First-principles data

Within transition-state theory on rev-vdW-DF2 on r²SCAN+rVV10 geometries, a single H₂S molecule on a suspended graphene membrane with one hydrogen-passivated pore (ten atoms of two fused rings removed, 8 edge sites, one H per site) (remark: not checked against measurements; a lower path may be missing; rough, by a factor of ten or more; no tunnelling) is found to have a log10 of the permeation rate per pore in s⁻¹ from the gas at 1 bar and 25 °C of -0.6 and a log10 of the permeation rate per pore in s⁻¹ from the gas at 1 bar and 400 °C of 2.8.
Within transition-state theory on RPBE-D3(0) on r²SCAN+rVV10 geometries, one S atom on free-standing monolayer h-BN with a Stone–Wales defect (the defect, once relaxed, is different on its two sides, one of which is termed upper) (remark: not checked against measurements; bonds of the sheet break open; new bonds form within the sheet; leaves out a step that changes one of the sheet's bonds; the atom heals the defect; only between two bound sites, not for getting free; rough, by a factor of ten or more; no tunnelling) is found to have a log10 k_pen (s⁻¹), from where it lands from above, 25 °C of -26.7 and a log10 k_pen (s⁻¹), from where it lands from above, 400 °C of -4.9.
Ne/V_C-graphene (one Ne atom, single vacancy, free-standing sheet) was studied in transition-state theory on r²SCAN+rVV10 (remark: not checked against measurements; a lower path may be missing; rough, by a factor of ten or more; no tunnelling), where its log10 of the permeation rate per pore in s⁻¹ from the gas at 1 bar and 25 °C equals -107.7, its log10(A/s⁻¹) for barrier crossing through the sheet, per pore, from the gas at 1 bar and 25 °C equals 5.5, its log10 of the permeation rate per pore in s⁻¹ from the gas at 1 bar and 400 °C equals -44.4 and its log10(A/s⁻¹) for barrier crossing through the sheet, per pore, from the gas at 1 bar and 400 °C equals 5.8.
Within transition-state theory on r²SCAN+rVV10, one Br atom on free-standing graphene with a divacancy whose 4 rim atoms each carry one H (remark: not checked against measurements; the atom probably desorbs more easily than it passes; rough, by a factor of ten or more; no tunnelling) is found to have a log₁₀(k/s⁻¹) for through-sheet barrier crossing from the landing site at 25 °C of -64.1, a log10 of the frequency factor in s⁻¹ for through-sheet crossing from the as-landed state at 25 °C of 11.4, a log₁₀(k/s⁻¹) for through-sheet barrier crossing from the landing site at 400 °C of -22.0 and a log10 of the frequency factor in s⁻¹ for through-sheet crossing from the as-landed state at 400 °C of 11.5.
one H atom on freestanding h-BN monolayer with a 4-atom nanopore (one B and its 3 nearest neighbours missing) was studied in transition-state theory on RPBE-D3(0) on r²SCAN+rVV10 geometries (remark: not checked against measurements; bonds of the sheet break open; only between two bound sites, not for getting free; leaving the opening costs more; rough, by a factor of ten or more; no tunnelling), where its log₁₀(k/s⁻¹) for through-sheet barrier crossing from the landing site at 25 °C equals 9.9 and its log₁₀(k/s⁻¹) for through-sheet barrier crossing from the landing site at 400 °C equals 11.7.